DFT results

With GAM, we obtain for Re2Pt2Se5Te3 (P3m1, trigonal) (remark: doubtful) a largest spin moment on one atom of 0.542 μB.

With DFT-PBEsol, we obtain for In4Cr2Ca (I4/mmm, tetragonal) (remark: not the ground state) a transverse speed of sound in a polycrystal of 2.111 km/s and an elastic Debye temperature of 253.6 K.

With r²SCAN+rVV10, we obtain for Mg3IrTa4 (Pmmm, orthorhombic) a density of states within about 0.2 eV of the Fermi level of 0.718 states/eV per atom.

With DFT-PBEsol, we obtain for CdLa5S8 (I-4) an elastic constant C33 of 137.9 GPa, an elastic constant C44 of 28.00 GPa, a Poisson's ratio (Hill average) of 0.316, a longitudinal speed of sound in a polycrystal of 4.533 km/s, a transverse speed of sound in a polycrystal of 2.350 km/s and an elastic Debye temperature of 276.4 K.

With DFT-r2SCAN, we obtain for ordered Hf0.75Zr0.25O2 (P-4m2, tetragonal) a volume of 11.0 Å³/atom.

Calculations on Co3NbV2 (P4/mmm, tetragonal) with DFT-PBEsol yield a density of states within about 0.2 eV of the Fermi level of 0.991 states/eV per atom, a spin polarisation near the Fermi level of 39.57 %, a shear modulus (Hill average) of 71.11 GPa, a Young's modulus (Hill average) of 193.0 GPa, an elastic constant C11 of 292.1 GPa and an elastic constant C12 of 157.0 GPa.

With r²SCAN+D3(BJ), we obtain for MoSSe (Pm, monoclinic) an energy of formation of -0.90 eV/atom.

With SG4, we obtain for HgIr7 (Fm-3m, cubic) a bulk modulus of 343 GPa.

With DFT-PBEsol, we obtain for Cd6Zn4SeSTe8 (P1, triclinic) (under biaxial strain of +1% in the (001) plane) a mean electron mass of 0.07 m_e.

Calculations on mitrofanovite Pt3Te4 with OFR2 (remark: doubtful: it includes the strain energy of another functional's geometry) yield an energy of formation of -0.41 eV/atom.

With DFT-PBEsol, we obtain for Bi2TlGa (Ama2, orthorhombic) a volume of 35.6 Å³/atom.

With r²SCAN+D3(BJ)-ATM, we obtain for C2N4O4Se3 (C2/c, monoclinic) a calculated band gap of 1.30 eV.

With DFT-PBEsol, we obtain for Co6SiSb (P4/mmm, tetragonal) (-0.75% uniaxial deformation along [001]) a lattice constant a of 3.566 Å, a lattice constant c of 6.975 Å, a density of 9.427 g/cm³, a mean distance to the nearest neighbour of 2.431 Å, a shortest distance from Si to its first shell of neighbours of 2.400 Å and a longest distance from Si to its first shell of neighbours of 2.521 Å.

Calculations on Re2FeBa4O12 (C2/m, monoclinic) with PBE+U yield a largest spin moment on one atom of 3.750 μB.

With MACE-MPA-0 (machine-learned potential), we obtain for ScAuTe2 (R-3m) (on the lattice of ScInTe2) an elastic constant C11 of 31.15 GPa, an elastic constant C12 of 30.06 GPa, an elastic constant C13 of 12.06 GPa, an elastic constant C33 of 52.25 GPa and an elastic constant C44 of -155.5 GPa.

With DFT-PBEsol, we obtain for SnZrBa2O6 (P4/mmm, tetragonal) a shear modulus (Hill average) of 96.80 GPa, a Young's modulus (Hill average) of 241.1 GPa, an elastic constant C11 of 302.6 GPa, an elastic constant C12 of 82.65 GPa and an elastic constant C13 of 85.40 GPa.

Calculations on BeHg2Te3 (I4/mmm, tetragonal) with DFT-HSE06 (remark: without LO-TO splitting) yield a top optical phonon of 236 cm-1.

With PET-OMat-S (machine-learned potential), we obtain for Ga5NAs3P (R3m, rhombohedral) a volume of 20.7 Å³/atom.

Calculations on C4H6N6O3 (C2/c, monoclinic) (at 4 gigapascals) with rVV10 (remark: doubtful) yield a hole mass (harmonic mean over directions) of 3.282 m_e.

Calculations on BaSrAu4Sn4 (P4mm) with LDA+U+SOC (remark: doubtful: the k-mesh, or the interpolation on it, may be too coarse) yield a density of states within about 0.2 eV of the Fermi level of 0.445 states/eV per atom.

Calculations on Al4NP2Sb (P3m1, trigonal) (same cell size and shape as Ga4NP2Sb) with AM05 yield a density of states within about 0.2 eV of the Fermi level of 0.108 states/eV per atom.

With DFT-HSE06, we obtain for Pd2Cs4Te3Se (C2/m, monoclinic) (Cm site ordering, fraction of unlike pairs = 0%) a volume of 37.2 Å³/atom.

Calculations on AgSc4AlSe8 (P-42m) (+2.4% uniaxial strain along [100], other dimensions held) with DFT (LDA) yield a hole mass (harmonic mean over directions) of 1.295 m_e.

Calculations on SrCaZnP2 (Cmc21) (-1% biaxial strain in the (001) plane) with HLE17 yield a calculated band gap of 1.53 eV.